DFT results

PBEsol gives Ga2HgSe2Te2 [#1] an E_f of -0.38 eV atom⁻¹.
HSE06 gives Sn_Ga in Al3As2GaSb2 [#115] (1 of 4 replaced) a calculated width of the largest electronic gap close to EF of 1.221 eV and a calculated gap between the highest occupied and lowest unoccupied levels of 0.000 eV.
LDA gives Vac_Pt^{0} in Cu2MnPt [#123] (32 atoms per supercell, pure elements as reference) a formation energy E_f of 2.64 eV.
HSE06 gives a neutral Zn vacancy (site 1 of 2) in Mg3Zn3S5Se [Cm] (36-atom cell) a mean outward displacement of first-shell atoms from the defect site of -0.262 Å and a maximum atomic displacement in the host lattice of 0.941 Å.
LDA gives the (101) face of Ge2MoZr2 [#127] (9.9 Å thick film) (remark: doubtful: it includes the strain energy of another functional's geometry) a surface formation energy of 2.42 J/m^2.
PBEsol predicts that NaTl2AlF6 [Fm-3m] has an E_f of -2.72 eV atom⁻¹.
r2SCAN gives a neutral In-on-Sb antisite (site 3 of 5) in InSb5Te9 [P3m1] (45-atom cell, from the pure elements) (remark: doubtful: it includes the strain energy of another functional's geometry) a formation energy E_f of -0.64 eV.
MACE-MPA-0 (machine-learned potential) gives Al3Co2Ni [#123] an E_f of -0.62 eV atom⁻¹.
r2SCAN-L predicts that Ru_Hf in orthorhombic-II hafnium oxide (1 of 8 replaced) (remark: doubtful: it includes the strain energy of another functional's geometry) has a substitution energy of 9.23 eV.
r2SCAN+rVV10 gives Cd_Tl (6-fold site) in AgF6NaTl2 [#146] (1 of 6 replaced) a calculated gap between the highest occupied and lowest unoccupied levels of 0.393 eV.
r2SCAN gives the (010) surface of V2Se3 [P-1] (13.2 Å film) (remark: not the ground state) a magnetization M of 0.80 μ_B/atom.
BEEF-vdW predicts that AlB8Nb2Ta [#191] has a D(E) averaged from about 0.4 eV below to about 0.4 eV above EF of 0.256 states/eV per atom.
PBEsol gives the (110) face of Co4In5Ni [#123] (8.7 Å thick film) (remark: doubtful) a largest local spin magnetic moment μ_spin of 0.743 μB.
GAM gives the (110) face of HfSe4Ti [#74] (12.9 Å thick film) an electron affinity of 5.18 eV.
LDA predicts that H_i^{0} in BCaPt3 [#187] (30-atom host supercell) has a D(E) averaged from about 0.4 eV below to about 0.4 eV above EF of 0.248 states/eV per atom.
optPBE-vdW predicts that Sc_Nb in Mo2NbW5 [#139] (1 of 4 replaced) has a D(E) averaged from about 0.4 eV below to about 0.4 eV above EF of 0.461 states/eV per atom.
HSE06 gives the (010) face of Ge4SiSn [#8] (film thickness: 8.2 Å, termination: H) an E_vac − E_VBM of 4.78 eV.
r2SCAN gives ScPd2In7 [I4/mmm] an a of 4.554 Å, a c of 21.32 Å, a crystallographic density Dx of 7.971 g cm⁻³, a mean nearest-neighbour distance of 2.825 Å and a minimum distance between any two atoms of 2.716 Å.
HSE06 predicts that Ag substituting for Pb (3-fold site) in Pb3O4 [P42/mbc] (1 in 12) has a c of 6.758 Å, an average bond length at the dopant site (3 nearest neighbors) of 2.111 Å and a relative change in volume per atom of -1.721 %.
r2SCAN+D3(BJ) gives an ultrathin sheet of Cu2S3Zr [#11] (3 monolayers) a calculated smallest direct gap of 0.736 eV.
PBEsol+SOC gives WNi2 [P6/mmm] a D(E) averaged from about 0.2 eV below to about 0.2 eV above EF of 0.768 states/eV per atom.
PBEsol predicts that PS2Sc4Te [#74] has a D(E) averaged from about 0.4 eV below to about 0.4 eV above EF of 0.485 states/eV per atom.
LDA gives Al2MoTi [#44] an average electron speed at the Fermi level of 2.584 10⁵ m/s.
HISS predicts that Zr_Nb (4-fold site) in sodium triniobate [#59] (1 of 12 replaced) has a calculated gap between the highest occupied and lowest unoccupied levels of 2.353 eV, a cell spin magnetic moment of 1 μB and a largest local spin magnetic moment μ_spin of 0.483 μB.